Calculated properties

Crystal, Case, Theory, Remark, Thickness above which it is more stable than the rutile (P42/mnm) phase (at that phase's density) [nm]
free film of α-PbO2-type (Pbcn) TiO2, "Δμ_H2O = -1.0 eV (vs. the gas-phase H2O molecule, 0 K), using only bulk and surface energies", r2SCAN+rVV10, "this method missed its lab check; probably wrong, as the bulk phases come out in the wrong order", 2.1